Simulation summary

| compound | symmetry | system | theory | total magnetic moment per atom [Bohr magnetons per atom] |
|---|---|---|---|---|
| monoclinic HfMn3Fe3SiGe5 | P2, No. 3 | +0.8% isotropic strain within the (100) plane | DFT-PBEsol | 0.74 |
| orthorhombic Y3Fe4Al7 | Immm, No. 71 | - | DFT-PBE | 0.00 |